Q: What does r²SCAN+rVV10 give for one N2 molecule on free-standing pristine graphene (at the transition state for passing through) (remark: bonds of the sheet break open; the gas bonds to the opening on its way, and may stay there)?
A: The COM distance from the sheet midplane is 0.02 angstrom, the molecular-axis tilt from the membrane normal is 90 °, the net Bader charge on the molecule is -1.91 e, the shortest contact distance d_min from N in the molecule to C in the sheet is 1.34 angstrom, the intramolecular N-N bond length is 1.347 angstrom and the pore dilation (average lateral displacement of the closest sheet atoms away from the guest species) is 0.12 angstrom.